We ran DFT (LDA) on Pt5InP (space group P4/mmm) and found that its DOS near E_F (about ±0.2 eV) is 0.197 states/eV per atom.